Simulation summary

At the ωB97X-D3(BJ) level, gaseous C2H5⁺ (singlet, cation of: ethyl radical) shows a Hirshfeld charge of the CH2 group of 0.40 e and a Hirshfeld charge of the CH3 group of 0.60 e.

According to optB88-vdW//rev-vdW-DF2, the transfer of one hydrogen atom from adsorbed CH2OH to the Mo/N-terminated β-Mo2N(001) surface to leave adsorbed HCHO (remark: not checked against measurements; the program warned about an electronic state) has a reaction energy E_rxn, non-interacting separate adsorbates of -0.84 eV.

At the LAK on r2SCAN geometries level, an O atom (bonded to 2 In and 1 Ga; 2.71 Å from the defect) at an O vacancy holding two H (charge +2; as one H on metal and a hydroxyl; the missing O was bonded to 2 In and 1 Ga; nearest metals Ga at 1.7 Å, In at 2.0 Å, In at 2.4 Å, Ga at 3.3 Å and Zn at 3.8 Å) in a-InGaZnO4 at a low density of 4.75 g/cm³ (remark: such values missed their lab check; a learned potential made the glass) shows an electric quadrupole coupling constant C_Q of the O-17 nucleus of 4.70 MHz.

At the transition-state theory on rev-vdW-DF2//r2SCAN+rVV10 (no better than guessing on published processes) level, the initial uptake of W(CO)6 with no inhibitor on bare TiN(100) versus amorphous Al2O3 with 7.2 OH per nm² (precursor at 10 Pa) (remark: this method missed its lab check on sticking probabilities; first steps on ideal surfaces, not a film's selectivity; one patch of a glass that a learned potential made; the limits are for a further step that takes 1 s or no time; the slab has a lower form; this approach missed its lab check on selectivity) shows a lower end of the estimated range of log10 of the TiN(100) versus Al2O3 uptake-rate ratio at 150 °C of 8.0, a lower end of the estimated range of log10 of the TiN(100) versus Al2O3 uptake-rate ratio at 250 °C of 3.7, a lower end of the estimated range of log10 of the TiN(100) versus Al2O3 uptake-rate ratio at 350 °C of 0.8, an upper bound on log10(r_TiN(100)/r_Al2O3) at 150 °C of 13.7, an upper bound on log10(r_TiN(100)/r_Al2O3) at 250 °C of 11.5 and an upper bound on log10(r_TiN(100)/r_Al2O3) at 350 °C of 9.6.

According to harmonic transition-state theory on RPBE//rev-vdW-DF2, the dissociation of adsorbed cyclo[CH(SiI3)CHCHCHCH] into adsorbed Cp and SiI3 on the Si-terminated C49-TiSi2(021) surface (lattice parameters a < c < b) has a log10 of the reaction probability per incident gas molecule at 300 °C of -17.8.

According to r2SCAN-D4//ωB97X-D3(BJ), the gas-phase dissociative ionization e⁻ + AuCl(CNMe) → Au(CNMe)⁺ + Cl + 2 e⁻ (CNMe: methyl isocyanide) (remark: not checked against measurements) has a thermochemical threshold E_th(0 K) of 11.40 eV.

At the ωB97M-V//r2SCAN+rVV10 level, the reaction [C4H9O3P]H* + Hf(NEtMe)4 → [C4H9O3P]Hf(NEtMe)3* + HNEtMe (Hf(NEtMe)4 = tetrakis(ethylmethylamido)hafnium) at a full inhibitor layer of butylphosphonic acid (bound by BuPO3H2 + OH* → PC4H10O3* + H2O; 3.3 per nm²), less one molecule per cell, on amorphous HfO2 with 6.7 OH per nm² (1.19 nm² cell) (remark: not checked against measurements; one patch of a glass that a learned potential made; other bonds change too) shows an energy change of reaction from isolated reactants to adsorbed products of -1.39 eV.

According to DFT (LDA), perovskite SrSnO3 ((001) film at -1% biaxial strain, space group P21/m, pseudocubic axes a ≤ b, single domain at 0 K and fixed strain) (remark: not checked against measurements) has an effective dielectric constant perpendicular to the film plane over a ±1 MV/cm field range of 16.1, an out-of-plane induced polarization at 1 MV/cm of 1.34 μC cm⁻² and an out-of-plane energy storage density at 1 MV/cm of 0.67 J/cm³.

According to rev-vdW-DF2, the reaction CH3CC* → CH3C* + C* on Ru/Si-terminated CsCl-type RuSi(110) (remark: this method missed its lab check; a much lower path may exist) has an activation barrier relative to the adsorbed reactant of 1.56 eV.

According to DFT-PBEsol, layered hexagonal (held flat) AlN with Y on 8.33% of the cation sites, with the dopants filling whole columns along c (stress-free, Al44Y4N48 cell) (remark: not checked against measurements) has a lattice parameter a of 3.340 Å and a lattice constant c of 4.312 Å.

At the transition-state theory on r2SCAN+rVV10 level, the reaction [C5H7O2]* + HfCpCl3 → Cl* + [C5H7O2]Hf(C5H5)Cl2* (HfCpCl3 = trichloro(cyclopentadienyl)hafnium) at a full inhibitor layer of acetylacetone (enol) (bound by Hacac → C5H7O2* + ½ H2; 2.7 per nm²) on bare W(110) (1.48 nm² cell, gas at 10 Pa) (remark: not checked against measurements; from a constrained structure, not a true saddle; the product can fall back, so it assumes a further step that takes 1 s; with estimated vibrations) shows a log10(r_net / s⁻¹) per site at 150 °C, competing reactions neglected of -18.3, a log10(r_net / s⁻¹) per site at 250 °C, competing reactions neglected of -15.8 and a log10(r_net / s⁻¹) per site at 350 °C, competing reactions neglected of -15.6.

According to LC-ωPBE-D3(BJ)/SMD//B3LYP-D4, the H2PO4⁻-assisted reaction SiF3-OSiH3 + H2O (aq, Si-O cleavage, SiO2 cluster model) (3 further explicit waters, etchant at 1 mol/L, associative path) (remark: this method missed its lab check) has an effective activation Gibbs energy at 25 °C (maximum rise above the lowest preceding minimum, reactants and off-path minima included) of 54.4 kJ mol⁻¹ and a lg(k/s⁻¹) per bond from Eyring theory at 25 °C and c(etchant) = 1 mol/L of 3.3.

According to r2SCAN+rVV10//rev-vdW-DF2, the reaction PF2* → PF* + F* on Co(0001) (remark: not checked against measurements) has a reaction energy E_rxn, non-interacting separate adsorbates of -0.16 eV.

According to r2SCAN ΔSCF on HSE06 geometries, an O atom (bonded to 2 Al at 1.82 to 1.83 Å and 1 Ga at 1.90 Å; 0.9 Å into the amorphous Al2SiO5 from the interface at the Ga face (0001) of GaN) in a stack of GaN(0001)–Al2SiO5 interface structure (remark: atoms' shifts narrowly missed their lab check; one small model of the interface) has an oxygen 1s binding energy minus its average over the interior of the amorphous Al2SiO5 layer of -0.45 eV.

According to DFT-PBEsol, V_Ca on Ca-terminated I4/mmm Al4Ca(001) (ideal cut, lowest-energy termination) (remark: the same calculation in r2SCAN missed its lab check on pure metals' adatoms; this ideal face wouldn't be stable in equilibrium) has a migration energy of 1.47 eV.

At the optB88-vdW//rev-vdW-DF2 level, *CH3O → *CH3 + *O over Pt(111) (remark: not checked against measurements) shows a reaction energy E_rxn, non-interacting separate adsorbates of -0.31 eV.

At the RPBE level, Sn solute at the Σ13 (431)/[-111] symmetrical tilt grain boundary of bcc Mo (one solute atom per 1.01 nm²) (remark: the same calculation in r2SCAN missed its lab check) shows a minimum segregation energy over all sites, relative to a substitutional site in bulk Mo (negative if bound) of -0.75 eV.

At the DFT-r2SCAN level, P substituting for Co at the coincidence interface of Si-terminated CoSi2(111) with Ta-terminated WC-type TaN(0001) (substituting on the most open Co site, one solute atom per 0.86 nm², matched at 7:12 surface cells, rotated by 10.9°, TaN strained by -2.2% and -2.2%) (remark: not checked against measurements; an idealized interface, with no sites tried inside the TaN) shows a solute segregation energy, referenced to a substitutional site in bulk CoSi2 (negative values favour segregation) of -0.04 eV.

According to transition-state theory on r2SCAN-D4//PBE0-D3(BJ), the gas-phase reaction InEt2(hmds) + NH3 → InEt2(NH2) + SiMe3(NHSiMe3) (hmds: bis(trimethylsilyl)amido) (remark: not checked against measurements; the saddle lies below the separated products; the barrier from the reactants' complex may be much higher) has a base-10 logarithm of the per-molecule reaction rate in s⁻¹ at 200 °C and p(co-reactant) = 100 Pa of 2.0, a base-10 logarithm of the per-molecule reaction rate in s⁻¹ at 300 °C and p(co-reactant) = 100 Pa of 2.0 and a base-10 logarithm of the per-molecule reaction rate in s⁻¹ at 400 °C and p(co-reactant) = 100 Pa of 2.0.

At the transition-state theory on rev-vdW-DF2//r2SCAN+rVV10 level, the reaction SiH4(g) → SiH3* + H* (dissociative adsorption; SiH3 goes to the P atom and H to the In atom) at the two atoms of one dimer (bare In and bare P) on adsorbate-free InP(001) in the 2×4 mixed-dimer structure (2.77 nm² cell) (remark: r2SCAN+rVV10 missed its lab check on barriers) shows a log rate (base 10, s⁻¹ per free site) with the gas at 1 Torr as the initial state, at 400 °C of -2.2, a log rate (base 10, s⁻¹ per free site) with the gas at 1 Torr as the initial state, at 550 °C of -1.2 and a log rate (base 10, s⁻¹ per free site) with the gas at 1 Torr as the initial state, at 700 °C of -0.5.

At the r2SCAN+rVV10 level, Re adatom on a free-standing graphene sheet with a C monovacancy edged by 3 N dopants, one on each rim site (where it lands) (remark: this method missed its lab check) shows a distance of the atom from the monolayer mid-plane of 1.27 Å.

According to LAK on r2SCAN geometries, an In atom (bonded to 4 O and 1 H; to 4 O without the defect; 1.98 Å from the defect) at interstitial H (charge -1; as H on metal; nearest metals Zn at 1.9 Å, In at 2.0 Å, In at 2.2 Å, Zn at 3.2 Å and Ga at 3.3 Å) in amorphous phase of In-Ga-Zn-O with 5:1:6 cation stoichiometry (remark: such values missed their lab check, which had only other elements; a learned potential made the glass; usually not the lowest form at this charge) has a ¹¹⁵In NMR quadrupolar coupling parameter C_Q of 148 MHz.

At the r2SCAN+rVV10 level, (diethylamino)trimethylsilane adsorbed on bare TiN(100) (1.16 nm² cell) shows a supercell dipole moment change due to adsorption, positive when the positive end points to the vacuum of 0.36 e Å, a Φ(with adsorbate) − Φ(without adsorbate) of -0.57 eV, a shift in the adsorption energy due to zero-point vibrations of 0.05 eV and an entropy change on adsorption (harmonic approximation, 250 °C, 1 bar) of -216 J/(mol K).

According to r2SCAN+rVV10, the reaction CH3(g) + H* → CH4(g) (abstraction by a radical) at a surface Si atom at a step's edge on H-covered (000-1) surface of the 4H polytype of SiC, with bilayer steps (2.62 nm² cell) has a R(C-H) in the transition-state geometry, new bond of 1.65 Å, a d(Si–H) at the TS (bond cleaved) of 1.62 Å and a lower bound on the imaginary frequency of the transition state of 818 cm⁻¹.

According to r2SCAN+rVV10, Pca2₁ Hf0.5Zr0.5O2 with Ga on 3.12% and Ta on 3.12% of the cation sites (stress-free, one quasi-random Hf15Zr15GaTaO64 cell) (remark: not checked against measurements) has a computed band gap E_g (counting any defect levels) of 4.17 eV.

At the DFT-r2SCAN level, O_i at the Σ5(310)[001] STGB in L1_2 Al3Sc (1.89 solute atoms per nm²) shows a minimum O-Al distance of 1.80 Å, a minimum O-Sc distance of 2.08 Å and a segregation-induced normal expansion of the grain boundary, relative to the undecorated boundary of 0.06 Å.

According to ωB97M-V//ωB97X-D3(BJ), gaseous Mo(CO) (name: carbonylmolybdenum) has a spin multiplicity of the ground state of 5.

At the DFT-HSE06 level, the germanium-hydrogen pair (Ge(Ga)–H(i)) in Ga1 N1 (net spin 1 μB at charge +1 and 0 μB at charge 0, in a metastable form at charge +1) (remark: one charge is never the lowest (negative U); the pair isn't bound at some charges; such barriers missed their lab check, and real ones can be far lower) shows a classical thermal barrier for electron capture from the 1D configuration-coordinate model, starting charge state +1 of 0.11 eV, a ΔE_b for e⁻ capture (Marcus), initial charge state +1 of 0.14 eV, a classical hole-capture energy barrier from the crossing of the configuration-coordinate curves, initial charge 0 of 0.04 eV and a Marcus-theory energy barrier to hole capture, initial charge 0 of 0.01 eV.

At the r2SCAN+rVV10 level, the reaction HfCl4 → HfCl3* + Cl* at a full inhibitor layer of butanoic acid (bound by nPrCOOH → C4H7O2* + ½ H2; 6.3 per nm²) on clean Ru(0001) surface (1.57 nm² cell) (remark: not checked against measurements; from a constrained structure, not a true saddle; the inhibitors move aside, over an unknown barrier) shows an energy of the transition state with respect to the separated reactants of 2.57 eV, a barrier height measured from the adsorbed state of 2.92 eV and a ΔE_TS, inhibited minus uninhibited surface, each at its best site of 5.39 eV.

According to RPBE//r2SCAN+rVV10, the reaction Cu(HCOO)2* → Cu(HCOO)2(g) at the added Cu atom (originally bonded to 3 Cu) on Cu(111) with a single adatom (1.37 nm² cell) (remark: not checked against measurements; a state may be metastable) has an etch product desorption energy of 1.11 eV.

According to transition-state theory on HSE06-D3(BJ)//r2SCAN+rVV10, the etch step (*Ge)2GeF2 + HF(g) → (*Ge)GeF3 + *GeH (HF breaking the Ge-Ge back bond; once the site has reacted with 1 F2) on F/Ge(100)-(2×1) with F-Ge-Ge-F dimers (1.28 nm² cell) (remark: r2SCAN+rVV10 missed its lab check on barriers) has a log10 of the rate of passage through the TS in s⁻¹ per free site from the gas-phase reactant at 1 Torr and 25 °C of -20.3, a log10 of the rate of passage through the TS in s⁻¹ per free site from the gas-phase reactant at 1 Torr and 250 °C of -10.1, a log10 of the rate of passage through the TS in s⁻¹ per free site from the gas-phase reactant at 1 Torr and 600 °C of -4.6, a log10 of the rate constant in s⁻¹ for reaction from the adsorbed state at 25 °C of -17.2, a log10 of the rate constant in s⁻¹ for reaction from the adsorbed state at 250 °C of -4.1 and a log10 of the rate constant in s⁻¹ for reaction from the adsorbed state at 600 °C of 2.8.

At the LAK on r2SCAN geometries level, an In atom (bonded to 6 O; 3.46 Å from the defect) at interstitial H (charge -1; as a hydroxyl; nearest metals Zn at 2.5 Å, Zn at 2.5 Å, Zn at 2.5 Å, Ga at 3.2 Å and Ga at 3.2 Å) in amorphous In-Ga-Zn oxide (In:Ga:Zn = 1:2:1) (remark: such values missed their lab check, which had only other elements; a learned potential made the glass; metals trap two of the electrons, and in HSE06 such forms are almost never as stable as charge +1; includes a lasting rearrangement of the glass) shows a ¹¹⁵In NMR quadrupolar coupling parameter C_Q of -187 MHz.